DFT results

| formula | system | theory | remark | Ta 4f7/2 CLS relative to the substrate component [eV] | initial-state Ta 4f7/2 chemical shift referenced to the substrate signal [eV] | final-state component of the Ta 4f7/2 CLS (referenced to the substrate line) [eV] |
|---|---|---|---|---|---|---|
| bare θ-TaN(0001), ending in Ta | surface Ta atom (bonded to H and 3 N, and to C and Si of the adsorbate; 0.1 Å above the adsorbate-free surface's top heavy atom) beside reacted SiMe2(NMe2)2 (split into C4H12NSi (on Ta) and C2H6N (on Ta)), coverage = 1.12/nm2 | r²SCAN ΔSCF on r²SCAN+rVV10 geometries | its lab check passed, but had no case like this; the surface is metastable, as it has a lower form; other products may be lower | -0.80 | -0.41 | -0.39 |